{"compound": "w-AlN:La with La at 33.3% of cation sites", "system": "(0001) layer biaxially strained by +2%, one Al32La16N48 quasirandom cell, no configurational averaging", "method": "LDA", "remark": "the same calculation in r2SCAN+rVV10 missed its lab check", "basal-plane high-frequency permittivity ε_∞,11, 3 ∥ c": 6.63, "ε_∞,∥": 6.55}
{"compound": "scission of surface-bound HCOOH into surface-bound HCO and OH on Rh(111) predosed with Cl to 6.0 atoms/nm²", "system": "simulation cell of 1.01 nm² in the surface plane", "method": "harmonic transition-state theory on rev-vdW-DF2", "remark": "this method missed its lab check on clean surfaces' barriers; the barrier may be too high, as the path starts above the reactants' lowest state", "log10 of the forward rate coefficient in s⁻¹ at 200 °C": 0.7, "log10 of the forward rate coefficient in s⁻¹ at 300 °C": 2.7, "log10 of the forward rate coefficient in s⁻¹ at 400 °C": 4.1, "log10(k_rev/s⁻¹) at 300 °C, per site at unit coverages": 7.8, "base-10 logarithm of the reaction probability per incident gas molecule at 300 °C, if not blocked by the layer": -8.4}